First-principles data

Within transition-state theory on r²SCAN+rVV10, the reaction [C5H7N2]* + Ru(tmm)(CO)3 → [C5H7N2]Ru(tmm)(CO)2* + CO (Ru(tmm)(CO)3 = tricarbonyl(trimethylenemethane)ruthenium) at a full inhibitor layer of 1,3-dimethylimidazol-2-ylidene (bound by IMe → C5H7N2* + ½ H2; 3.4 per nm²) on clean Cu(111) surface (in-plane cell area 1.48 nm², pressure of the gas 10 Pa) (remark: not checked against measurements; from a constrained structure, not a true saddle; the final products' energy is unknown; with estimated vibrations) is found to have a log10(r_net / s⁻¹) per site at 150 °C, competing reactions neglected of -44.0, a log10(r_net / s⁻¹) per site at 250 °C, competing reactions neglected of -35.8 and a log10(r_net / s⁻¹) per site at 350 °C, competing reactions neglected of -30.2.
The reaction Ru(acac)3 → Ru(acac)2* + acac* (Ru(acac)3 = tris(acetylacetonato)ruthenium) on bare Ru(0001) (1.57 nm² cell, gas at 10 Pa) was studied in transition-state theory on optB88-vdW//r²SCAN+rVV10 (remark: r2SCAN+rVV10 missed its lab check on sticking probabilities; a higher saddle may lie on the way; crowded by its periodic images; the adsorbed molecule has a nearly broken bond; the product can fall back, so it assumes a further step that takes 1 s), where its log10(r_net / s⁻¹) per site at 150 °C, competing reactions neglected equals -0.9, its log10(r_net / s⁻¹) per site at 250 °C, competing reactions neglected equals -0.6, its log10(r_net / s⁻¹) per site at 350 °C, competing reactions neglected equals -0.4 and its log10(r_net / s⁻¹) per site at 450 °C, competing reactions neglected equals -0.2.
Within transition-state theory on rev-vdW-DF2//r²SCAN+rVV10, the reaction Hf(NMe2)4 → Hf(NMe2)3* + NMe2* (Hf(NMe2)4 = tetrakis(dimethylamido)hafnium) at a full inhibitor layer of acetic acid (bound by AcOH → C2H3O2* + ½ H2; 7.2 per nm²) on clean Pt(111) surface (in-plane cell area 1.67 nm², pressure of the gas 10 Pa) (remark: not checked against measurements; a surface atom is drawn up, over an unknown barrier; from a constrained structure, not a true saddle; the final products' energy is unknown; the inhibitors move aside, over an unknown barrier; with estimated vibrations) is found to have a log10(r_net / s⁻¹) per site at 150 °C, competing reactions neglected of -32.2, a log10(r_net / s⁻¹) per site at 250 °C, competing reactions neglected of -27.5 and a log10(r_net / s⁻¹) per site at 350 °C, competing reactions neglected of -24.3.
Within transition-state theory on optB88-vdW//r²SCAN+rVV10, the reaction O-H* + Ru(EtCp)2 → O-Ru(EtCp)* + EtCpH (Ru(EtCp)2 = bis(ethylcyclopentadienyl)ruthenium) at a full inhibitor layer of (dimethylamino)dimethyl(3,3,3-trifluoropropyl)silane (bound by SiMe2(C2H4CF3)(NMe2) + H* → SiC5H10F3* + C2H7N; 2.1 per nm²), less one molecule per cell, on a-SiO2 (4.1 OH/nm²) (in-plane cell area 1.45 nm², pressure of the gas 10 Pa) (remark: not checked against measurements; from a constrained structure, not a true saddle; one patch of a glass that a learned potential made; the slab has a lower form; with estimated vibrations) is found to have a log10(r_net / s⁻¹) per site at 150 °C, competing reactions neglected of -17.7, a log10(r_net / s⁻¹) per site at 250 °C, competing reactions neglected of -13.3 and a log10(r_net / s⁻¹) per site at 350 °C, competing reactions neglected of -11.6.